crystal	system	theory	remark	result
SiO2 (amorphous, low density)	one H2O molecule, most stable site in a single supercell, center 2.82 Å from the nearest unperturbed host atom, shortest guest–host distance d(H–O) = 2.32 Å, static	r2SCAN+rVV10	the glass is a bond-switching model	7th highest harmonic eigenfrequency of the guest with the glass immobilised 130 cm^-1; 8th highest harmonic eigenfrequency of the guest with the glass immobilised 110 cm^-1; 9th highest harmonic eigenfrequency of the guest with the glass immobilised 90 cm^-1
amorphous silicon oxycarbide with 9% C and no H (modelled as Si42C10O64)	one NO molecule, at one cell's lowest site, centred 3.09 Å from the nearest atom of the undisturbed glass, closest contact N to O 2.90 Å, at rest	r2SCAN+rVV10	the glass is a bond-switching model; the search can miss sites where the gas takes an electron or reacts	highest harmonic frequency of the guest (host atoms fixed) 2000 cm^-1; 2nd highest guest harmonic frequency in the frozen-host approximation 130 cm^-1; harmonic vibrational frequency of the guest's 3rd highest mode with the glass atoms frozen 100 cm^-1; 4th highest harmonic eigenfrequency of the guest with the glass immobilised 70 cm^-1; 5th highest harmonic eigenfrequency of the guest with the glass immobilised 60 cm^-1; 6th highest harmonic eigenfrequency of the guest with the glass immobilised 40 cm^-1